Calculations on aqueous Si–N cleavage of the Si(NH2)2(OH)-NHSiH3 cluster model of SiN_x with water as the reactant and NH3 as the promoter (3 further explicit waters, etchant at 1 mol/L, associative path) with PBE0-D3(BJ)/SMD//B3LYP-D4 (remark: this method missed its lab check; ωB97M-V's Si-N barriers are far below those from measured etch rates) yield a Δ‡G at 25 °C (greatest increase from the reactants or any preceding local minimum) of 50.9 kJ mol⁻¹ and a per-bond log10 TST rate (rate in s⁻¹) for 1 M etchant at T = 25 °C of 3.9.